Calculated properties

According to r2SCAN, bismuth replacing sulfur (BiS) (site 1 of 4) in ordered Cd0.5Zn0.5S0.5Se0.5 (Pm, No. 6) (25% Bi) has an a of 7.262 Å, a unit-cell parameter b of 3.973 Å, a unit-cell edge length c of 13.94 Å, an average distance from the impurity site to the 4 nearest atoms of 2.786 Å and a volumetric strain based on volume per atom of 4.837 %.
At the r2SCAN level, Pd2PtY3Mg3 (P-62m, No. 189) shows an a of 7.364 Å, a unit-cell edge length c of 4.130 Å, a density of 6.400 g cm⁻³, a mean distance to the closest neighbouring atom of 2.847 Å and a min. internuclear distance of 2.732 Å.
At the r2SCAN level, yttrium replacing zirconium (YZr) in ferroelectric orthorhombic zirconia (1 in 8) shows an a of 5.263 Å, a unit-cell parameter b of 5.156 Å, a unit-cell edge length c of 5.169 Å, an average distance from the impurity site to the 7 nearest atoms of 2.307 Å and a volumetric strain based on volume per atom of 2.580 %.
At the r2SCAN level, arsenic replacing selenium (AsSe) in ordered Mg0.5Zn0.5Se0.25Te0.75 (Pm, No. 6) (1 in 4) shows an a of 7.542 Å, a unit-cell parameter b of 4.347 Å, a unit-cell edge length c of 7.638 Å, an average distance from the impurity site to the 4 nearest atoms of 2.504 Å and a volumetric strain based on volume per atom of -0.184 %.